{"compound": "As₂ZrO₅", "space_group": "Cmc2₁", "method": "r²SCAN", "directional harmonic mean hole mass ⟨1/mh*⟩⁻¹ [m₀]": 1.778}
{"compound": "Zr4InSnN2", "space_group": "P-6m2", "method": "PET-OMat-S (machine-learned potential)", "heat of formation [eV/atom]": -1.15}